Computed values

Task: estimate the PBE result for the (10$\bar{1}$0) surface plane of Hf1 Mo1 P1 (P$\bar{6}$2m, No. 189) (12.0 Å slab).
Answer: WF 3.90 eV

Task: estimate the PBEsol result for Be3 Mn1 (Pm$\bar{3}$m, No. 221).
Answer: cell volume per atom 8.4 Å³ per atom